nickel disilicide in Fm-3m, freestanding 1.24 nm (111) film, 12 atomic planes, both surfaces ending in Si 0.78 Å above the adjacent Ni plane as cut, ordered N overlayer adsorbed on the upper surface at a coverage of 8 atoms nm⁻²
functional: RPBE on rescaled r²SCAN geometries
remark: not checked against measurements
surface binding energy per adsorbed N atom with respect to ½ N2 (negative if favourable, not ZPE-corrected): 1.59 eV